When Ti3Co3SiGe2 (space group P-62c) is calculated with PBE, the density of states within about 0.4 eV of the Fermi level is 0.776 states/eV per atom, the spin polarisation near the Fermi level is 2.90 %, the largest spin moment on one atom is 0.172 μB and the energy relative to the P-6 order is 2.795 meV/atom. When V5MoN6 (space group P-6m2) is calculated with PBE, the density of states within about 0.4 eV of the Fermi level is 0.261 states/eV per atom. When Zr3AlC2 MAX phase is calculated with PBE, the density of states within about 0.4 eV of the Fermi level is 0.306 states/eV per atom. When Si8C7Ge (space group Pm) is calculated with vdW-DF-cx, the density of states within about 0.4 eV of the Fermi level is 0.071 states/eV per atom.